When free holes in BaNi2P4 (space group Immm) is calculated with HSE06 + spin-orbit coupling, the highest power factor over relaxation time (300 K) is 1.1 ×10¹⁰ W/(m K² s), the highest power factor over relaxation time (600 K) is 4.2 ×10¹⁰ W/(m K² s) and the highest power factor over relaxation time (900 K) is 8.9 ×10¹⁰ W/(m K² s).